Simulation summary

Within r2SCAN+rVV10, monoclinic Bi<sub>2</sub>Sr (P2<sub>1</sub>/m, monoclinic) is found to have a bare Drude plasma energy of 2.21 eV, a lowest unscreened intraband plasma energy over electric-field directions of 1.26 eV, a first (lowest) plasmon energy of 11.51 eV, a plasmonic figure of merit −ε′/ε″ at 633 nm of 0.07, a solar absorptivity of the opaque material of 45 % and a daylight transmittance of a 10 nm film of 24 %.
Within DFT (r2SCAN), monoclinic Cu<sub>2</sub>Na<sub>3</sub>RbAs<sub>2</sub> (Pm, monoclinic) is found to have a formation energy of -0.4 eV/atom.
orthorhombic RhCoY<sub>6</sub> (Pmn2<sub>1</sub>, orthorhombic) was studied in DFT (r2SCAN), where its number of 4d electrons per yttrium atom in filled states equals 2.0, its occupied Y 4d band centre relative to E<sub>F</sub> equals -1.40 eV, its number of 3d electrons per cobalt atom in filled states equals 7.9, its occupied Co 3d band centre relative to E<sub>F</sub> equals -1.63 eV, its number of 4d electrons per rhodium atom in filled states equals 8.4 and its occupied Rh 4d band centre relative to E<sub>F</sub> equals -2.70 eV.
TiV12Mo6 (P-1) was studied in DFT (r2SCAN), where its mean atoms-in-molecules (AIM) charge on Ti equals 0.95 e, its mean atoms-in-molecules (AIM) charge on V equals 0.31 e and its mean atoms-in-molecules (AIM) charge on Mo equals -0.78 e.
RbKMg2Bi2 (P4mm) was studied in r2SCAN+rVV10, where its m<sub>n</sub>* parallel to the (001) plane equals 0.099 m_0 and its electron effective mass along [001] equals 0.12 m_0.
Within r2SCAN+U+rVV10, triclinic VInK<sub>2</sub>Br<sub>6</sub> (P-1, triclinic) is found to have a formation energy of -1.3 eV/atom.
Within r2SCAN+rVV10, tetragonal ZrRb<sub>2</sub>IBr<sub>5</sub> (I4mm, tetragonal) is found to have an avg. Bader vol. (Rb) of 29.9 Å3, an avg. Bader vol. (Zr) of 12.7 Å3, an avg. Bader vol. (I) of 46.1 Å3 and an avg. Bader vol. (Br) of 38.9 Å3.
cubic CrK<sub>2</sub>Cl<sub>6</sub> (Fm-3m, cubic) was studied in hybrid DFT (HSE06), where its computed lowest direct bandgap equals 1.22 eV.
Within DFT (r2SCAN), tetragonal CuPt<sub>4</sub>Mg<sub>2</sub>Si<sub>3</sub> (P-4m2, tetragonal) is found to have a hyperbolic bandwidth of 0.00 eV and an absorptive part ε<sub>2</sub> of the interband dielectric function averaged from 800 to 2500 nm of 49.
orthorhombic GaAu<sub>5</sub>Sc<sub>6</sub> (Cmmm, orthorhombic) was studied in DFT (r2SCAN), where its density of states at the Fermi energy equals 0.56 per eV per atom.
Within r2SCAN+rVV10, Zr2SeS3 (Pmn21) is found to have a bulk modulus B of 27.7 GPa.
Cs2CuAuF8 (Immm) was studied in r2SCAN+U, where its ΔE<sub>hull</sub> equals 35 meV per atom, its density ρ equals 5.26 g/cm^3 and its E<sub>form</sub> (SOC) equals -2.052 eV/atom.